Task: estimate the r2SCAN result for an NbOI2-type monolayer of NbOI2 (at -2% strain along the halogen-bridged axis with the other axis held, uniform polarization reversal at fixed lattice) (remark: not checked against measurements).
Answer: polarization reversal barrier 24.78 meV per 8-atom cell